HSE06+D3(BJ) gives monoclinic PdPbS4 (P2/m, No. 10) (remark: doubtful: it includes the strain energy of another functional's geometry) a ΔHf of -0.14 eV/atom.
BEEF-vdW gives trigonal Ta2W3Ru4 (P-3m1, No. 164) a ΔHf of 0.04 eV/atom.
BEEF-vdW gives tetragonal Mg4RuAu3 (P4/mmm, No. 123) a ΔHf of -0.39 eV/atom.
r2SCAN+D3(BJ) predicts that Si4GeSSe9 (Cm) has a ΔHf of -0.37 eV/atom.
LDA gives trigonal WSn2S4Se2 (P3m1, No. 156) (remark: doubtful: it includes the strain energy of another functional's geometry) a ΔHf of -0.31 eV/atom.
r²SCAN gives AgCuZnSnSe4 (C2) (C2 order) a ΔHf of -0.45 eV/atom.
MS-B86bl predicts that tetragonal CaSc2Te4 (I422, No. 97) has a ΔHf of -1.14 eV/atom.
r²SCAN predicts that β-Ti3Au (Pm-3n) has a ΔHf of -0.40 eV/atom.